First-principles data

compound; symmetry; theory; result
CsCeHgBr6; P312; r²SCAN+rVV10; magnetization M 0.11 Bohr magnetons per atom
La4RhSe2S; P2/m; r²SCAN+rVV10; E_form -1.90 eV atom⁻¹
Rb3NaIrO4; C2/c, monoclinic; r2SCAN; "sodium electric field gradient (V_zz) -3.01 ×10²¹ V/m²; EFG asymmetry parameter η at the Na site 0.90; Na quadrupolar coupling magnitude 7.57 MHz; max. NQR freq. (Na) 4.27 MHz"
gadolinium hexaboride; Pm-3m, cubic; r2SCAN; "Gd 5d projected DOS at the Fermi level (states/eV per Gd atom) 0.35; Gd 4f projected DOS at the Fermi level (states/eV per Gd atom) 0.28; B 2p projected DOS at the Fermi level (states/eV per B atom) 0.066"